First-principles data

| Formula | Case | Method | Remark | Result |
|---|---|---|---|---|
| a-Al₂O₃ with a surface OH coverage of 7.2 per nm² | reaction O-H* + acetone → O-(acetone·H)*, 1.11 nm² supercell | optB88-vdW//r2SCAN+rVV10 | r2SCAN+rVV10 missed its lab check on barriers; includes a surface proton's move; one patch of a glass that a learned potential made; the slab has a lower form | transition-state energy relative to the adsorbed state 1.20 eV |
| the gas-phase dissociation TiCl4(NH3) → TiCl4 + NH3 | - | r2SCAN-D4//ωB97X-D3(BJ) | not checked against measurements | D_0 0.65 eV |